Simulation summary

Ni₇Pt in P6̄m2 by MACE-MPA-0 (machine-learned potential) => bulk modulus B 207 GPa